Simulation summary

Q: What does HSEsol give for the (010) surface of Hf2CuGe [P21/m] (11.2 Å film)?
A: The electron work function is 3.8 eV.

Q: What does HISS give for a thin (10-10)-oriented layer of Ag5Pt (about 13 Å thick ({11-20} on the underlying hexagonal axes))?
A: The electron work function is 4.2 eV.

Q: What does optB88-vdW give for Ru5Sc4W(110) surface [P4/mmm, no. 123] (8.9 Å film)?
A: The electron work function is 4.4 eV.

Q: What does r2SCAN+rVV10 give for CoCu4Pt2(100) surface [Immm, no. 71] (5.3 Å film)?
A: The electron work function is 4.7 eV.

Task: estimate the HSE06 result for Pd3Sc2Sn2(11-20) surface [R3m, no. 160] (6.8 Å film).
Answer: electron work function 4.0 eV

Q: What does r2SCAN+D3(BJ)-ATM give for Sb2TeY3(10-10) surface [P-3m1, no. 164] (11.2 Å film)?
A: The electron work function is 3.9 eV.

Task: estimate the r2SCAN result for Co2CuNb(110) surface [Fm-3m, no. 225] (4.1 Å film).
Answer: electron work function 4.4 eV

Q: What does LDA give for a sheet of NiSeS [R-3m] (1 layer)?
A: The electron work function is 5.2 eV.

Task: estimate the optB86b-vdW result for HfIr2Zn(110) surface [Fm-3m, no. 225] (6.6 Å film).
Answer: electron work function 4.7 eV

Q: What does r2SCAN give for GaIrRhZn(110) surface [F-43m, no. 216] (6.3 Å film)?
A: The electron work function is 4.8 eV.

Task: estimate the SCAN+rVV10 result for MoNbSi(001) surface [Pnma, no. 62] (12.0 Å film).
Answer: electron work function 4.6 eV

Task: estimate the PBEsol result for CaIn4Ir(001) surface [Pmma, no. 51] (22.3 Å film).
Answer: electron work function 3.5 eV

Task: estimate the rVV10 result for a free-standing 2D crystal of CoMn2O6 [P-31m, no. 162] (1 layer).
Answer: electron work function 8.0 eV

Task: estimate the PBEsol result for Pt5Sc2Zn(100) surface [Pbam, no. 55] (13.9 Å film).
Answer: electron work function 4.1 eV

Q: What does r2SCAN+rVV10 give for aluminum on the tin site (site 2 of 4) in a sheet of HfSSe9Sn4 (12.5% Al) (remark: doubtful)?
A: The electron work function is 6.3 eV.

Q: What does PBEsol give for a thin (111)-oriented layer of Al3Dy (about 7 Å thick, with La for the outermost Dy)?
A: The electron work function is 3.1 eV.